First-principles data

compound & space group & case & theory & remark & formation energy with the Fermi level at midgap [eV] \\
\hline
Ag2Cd3P10 & R3m, rhombohedral & Ag vacancy defect (Vac_Ag), site 3a at 0 0 0, in the growth that favours it most & r2SCAN with HSE06 band edges & further charges may be stable & 1.10 \\
Sr2TeF2 & I4/mmm, tetragonal & substitutional I impurity at the Te site (I_Te), in the growth that favours it most & r2SCAN with HSE06 band edges & - & -0.58 \\
CdZn3S4 & P-43m & interstitial H, in the growth that favours it most & r2SCAN with HSE06 band edges & - & 1.71 \\
ZnIn2SnP4 & I-42m, tetragonal & substitutional O impurity at the P site (O_P), in the growth that favours it most & r2SCAN with HSE06 band edges & - & 1.68 \\
LiInSe2 & Pna21, orthorhombic & Li-on-In antisite (Li_In), in the growth that favours it most & r2SCAN+rVV10 with HSE06 band edges & - & 1.29 \\
cubic BAs & F-43m & As on B's site, in the growth that favours it most & r2SCAN with HSE06 band edges & further charges may be stable & 3.61 \\
MgCdSe2 & R3m, rhombohedral & H interstitial (H_i), in the growth that favours it most & r2SCAN+rVV10 with HSE06 band edges & - & 1.74 \\
CaNb2O4 & Pbcm & F on O's site, site 4d at 0.49 0.64 0.25, in the growth that favours it most & r2SCAN with HSE06 band edges & further charges may be stable & 1.82 \\
2H-WSe2 & - & Mg interstitial (Mg_i), in the growth that favours it most & r2SCAN+rVV10 with HSE06 band edges & further charges may be stable & 2.87 \\
Mg2NbN3 & C2/c & Al on Mg's site, in the growth that favours it most & r2SCAN with HSE06 band edges & further charges may be stable & 0.24 \\
Ruddlesden–Popper Nd2Ti2O5S2 & - & Nd vacancy defect (Vac_Nd), in the growth that favours it most & r2SCAN with HSE06 band edges & further charges may be stable & 2.61 \\
BaPtCl6 & C2/c, monoclinic & substitutional K impurity at the Ba site (K_Ba), in equilibrium with the phases into which the crystal would decompose & r2SCAN+rVV10 with HSE06 band edges & further charges may be stable & 1.05 \\
Ca3SbBO3 & P63/mmc, hexagonal & substitutional La impurity at the Ca site (La_Ca), site 2b at 0 0 0.25, in the growth that favours it most & r2SCAN with HSE06 band edges & further charges may be stable & 0.51 \\
Cd4SeS3 & R3m & Se on S's site, site 3a at 0 0 0.56, in the growth that favours it most & r2SCAN+rVV10 with HSE06 band edges & - & 0.02 \\
AgCuZnSiTe4 & I-4 & Al on Si's site, in the growth that favours it most & r2SCAN+rVV10 with HSE06 band edges & - & 0.01 \\
Ru2HfSi & Fm-3m, cubic & Hf vacancy defect (Vac_Hf), in the growth that favours it most & r2SCAN with HSE06 band edges & further charges may be stable & 0.23 \\